crystal	symmetry	functional	formation enthalpy [eV/atom]
YSc3Pt4Ag4	Cm	HSE06	-0.86